Simulation summary

[TASK] Al on Zn's site near the interface of amorphous HfO2 on amorphous InGaZn4O7, 0.1 Å into the amorphous InGaZn4O7 from interface 1 (remark: one site in one model; shallow levels aren't counted): stable charge across the gap of amorphous InGaZn4O7 = 1 e
[r²SCAN] O vacancy with added F near the amorphous Al2O3/amorphous InGaZn4O7 interface, distance from interface 1 into the amorphous InGaZn4O7: 1.0 Å (remark: one site in one model; shallow levels aren't counted): stable charge across the gap of amorphous InGaZn4O7 = 1 e